Computed values

1. ZrRhAs in P4/nmm: DFT (PBEsol) softest optical mode frequency at q = 0 (negative if unstable) -50.52 cm-1
2. LiNO3 in R-3c, uniaxial strain ∥ [1-100]: +1.5%: DFT (PBEsol) softest optical mode frequency at q = 0 (negative if unstable) 126.8 cm-1, average electronic part of the relative permittivity 2.703, polarization-averaged long-wavelength refractive index 1.644; vs experimental value: unstrained LiNO3 (R-3c): refractive index 1.435 (at 589 nm, along c)